Computed values

At the DD-r2SCAN level, Nb on Hf's site next to a vacancy of O in monoclinic HfO2 (P21/c) (on the O site with 3 Hf neighbours at a mean 2.08 Å, net spin 1 μB at charge +2 and 0 μB at charge +1) (remark: a lower electronic state was found; the host also self-traps holes; such values missed their lab check) shows a vertical transition energy for radiative hole capture, initial charge state +1 of 2.98 eV and a vertical valence-band-to-defect transition energy, initial charge +2 of 5.09 eV.
At the DD-RSH-CAM level, the P_{i} defect in 4H-SiC (remark: a lower state may be missing; this method missed its lab check) shows a trap level Et − Ev (+3/+1) of 1.18 eV, a trap depth Ec − Et (+3/+1) of 2.16 eV, a trap level Et − Ev (+1/-1) of 2.34 eV and a trap depth Ec − Et (+1/-1) of 1.00 eV.
At the r2SCAN+rVV10 with HSE06 band edges level, Al on In's site in zinc-blende InP (F-43m) shows a sole stable charge state of 0.00 e.
At the optB88-vdW//rev-vdW-DF2 level, Ti(C2H4)Br3/Al3Ti(110) (Al-terminated) (remark: the same calculation in rev-vdW-DF2 missed its lab check) shows a formation energy ΔEf with respect to solid titanium and gaseous HBr, CH4 and H2 of -4.26 eV.